DFT results

At the DFT (PBEsol) level, the (1 0 0) facet of tetragonal BaRh2GeP [No. 107] (8.0-Å-thick slab) shows a surface energy per unit area of 1.3 J/m^2.

According to hybrid DFT (HSE06), the (1 0 0) facet of orthorhombic InGa3AlP5 [No. 44] (7.8-Å-thick slab) (remark: doubtful: it includes the strain energy of another functional's geometry) has a surface energy per unit area of 0.8 J/m^2.

According to vdW-DF, the (100) surface of Ta5W [Cmmm] (13.8 Å film) (remark: doubtful: it includes the strain energy of another functional's geometry) has a surface energy per unit area of 2.5 J/m^2.

According to PET-MAD-S 1.6 (machine-learned potential), the (1 1 0) facet of cubic ScRhPtZn [No. 216] (4.4-Å-thick slab) has a surface energy per unit area of 1.5 J/m^2.